{"formula": "monoclinic C2H9N11O8", "sg": "C2/c", "case": "at p = 1 GPa", "xc": "rVV10", "calculated bandgap energy [eV]": 2.65}